First-principles data

Q: What does rev-vdW-DF2 give for Rh(EtCp)(chd) adsorbed on Rh(111) precovered with 5.7 NH per nm² (1.57 nm² cell, chd: 1,3-cyclohexadiene)?
A: The maximum C–C bond distance in the adsorbate is 1.54 angstrom and the maximum Rh–C bond distance in the adsorbate is 2.29 angstrom.

Task: estimate the rev-vdW-DF2 result for Ni(Me-amd)2 adsorbed on Al-terminated NiAl(100) (Me-amd: N,N'-dimethylacetamidinate) (remark: some starts fell apart, so it may be short-lived).
Answer: maximum C–C bond distance in the adsorbate 1.53 angstrom and d_Ni–C of the adsorbed species 2.09 angstrom

Task: estimate the rev-vdW-DF2 result for Hf(HCl)CpNCl adsorbed on Hf/N-terminated HfN(100) (remark: some starts fell apart, so it may be short-lived).
Answer: maximum C–C bond distance in the adsorbate 1.57 angstrom, maximum Hf–Cl bond distance in the adsorbate 2.95 angstrom, d_Cl–H of the adsorbed species 1.30 angstrom and d_Hf–N of the adsorbed species 1.91 angstrom